[DFT-r2SCAN] La8RuIr2Pd (P2/m): EFG Vzz (Ru) = -7.27 ×10²¹ V/m², Ru-site field-gradient asymmetry parameter = 0.36, magnitude of CQ(Ru) = 80.9 MHz, maximum ruthenium nuclear quadrupole resonance (NQR) frequency = 23.7 MHz, EFG Vzz (Pd) = 7.77 ×10²¹ V/m², Pd-site field-gradient asymmetry parameter = 0.61